When Bi incorporated on the As sublattice (Bi(As)) in luzonite Cu₃AsS₄ (1-in-4 replacement) is calculated with r²SCAN, the average DOS within approximately ±0.4 eV of the Fermi level is 0.341 states/eV per atom.

When a neutral interstitial O atom (Oᵢ) in PtSTe (#12) (36-atom host supercell) is calculated with r2SCAN+D3(BJ), the max. displacement of host atoms is 0.279 Å.

We ran r²SCAN on a neutral Sr vacancy (V(Sr)) (site 5 of 5) in Sr₁₄CaMg (#123) (32-atom host supercell) and found that its average outward displacement of the defect's nearest neighbors is -0.063 Å and its max. displacement of host atoms is 0.644 Å.

We ran MACE-MPA-0+D3(BJ) (machine-learned potential) on Ga₆Te₅Se (#8) and found that its compression modulus is 29 GPa.

We ran LDA on a neutral native K interstitial (Kᵢ) in K₃BiAs₆Se₁₂ (#147) (relative to the pure elements, supercell of 44 atoms) (remark: doubtful: it includes the strain energy of another functional's geometry) and found that its defect formation energy is -1.03 eV.

We ran r²SCAN on V5Al2C3 (R-3m) and found that its average DOS within approximately ±0.4 eV of the Fermi level is 0.489 states/eV per atom.

When a slab cut parallel to the (010) plane of TiMo₃ (around 9 Å thick, {110} surface in the parent cubic setting) is calculated with mBEEF, the work function is 4.51 eV.

When Au incorporated on the Ag sublattice (Au(Ag)) (11-fold site) in La₂Ag₃Cu₂ (#12) (1-in-12 replacement) is calculated with SevenNet-l3i5 (machine-learned potential), the energy of substitution is -0.72 eV.

We ran r²SCAN on Sc₄AsSe₄ (#87) and found that its average DOS within approximately ±0.2 eV of the Fermi level is 0.316 states/eV per atom.

We ran r²SCAN on Al incorporated on the Mg sublattice (Al(Mg)) (site 2 of 2) in ordered Mg₀.₆₂₅Zn₀.₃₇₅O (#139) (1-in-10 replacement) and found that its energy of substitution is 1.77 eV.

When Bi substituting for Sn in MoRh6Sn (P4/mmm) (1 in 4) is calculated with r²SCAN, the average DOS within approximately ±0.4 eV of the Fermi level is 0.657 states/eV per atom.

When Ca incorporated on the vanadium sublattice (Ca(V)) in spinel MgV₂O₄ (#227) (x_Ca = 25%) is calculated with HSE06 (remark: not the ground state), the total spin moment m_s of the cell is 5 Bohr magnetons and the maximum spin magnetic moment on a single atom is 1.575 Bohr magnetons.

When MgBe₂Zn₂S₅ (#160) is calculated with r2SCAN+D3(BJ), the m_h* (harmonic average over directions) is 0.567 mₑ.

We ran LAK on ordered Mo₀.₅W₀.₅B₂ (#8) and found that its average DOS within approximately ±0.4 eV of the Fermi level is 0.276 states/eV per atom.

When the (100) surface of SrMgGaGe2 (I-4m2) (4.3 Å film) is calculated with rev-vdW-DF2, the work function is 3.58 eV.

We ran PBEsol on TiTa₂Ru₄Al (#123) and found that its volume is 14.6 Å3/atom.